crystal & symmetry & system & method & remark & interatomic separation r(Se-C) for the 4 C atoms closest to Se [angstrom] & spring constant along the Se–C axis for each of the 4 nearest C atoms [eV/Å²] \\
\hline
C & Fd-3m & substitutional Se, q = +2 & HSE06 hybrid DFT & from a small supercell, whose images affect the defect strongly & 1.76 & 26.4 \\